{"formula": "SrAu4Sb", "sg": "F-43m", "case": "neutral Au-on-Sb antisite, 24-atom cell", "xc": "optPBE-vdW", "N(E) within ~0.4 eV of EF [states/eV per atom]": 0.341}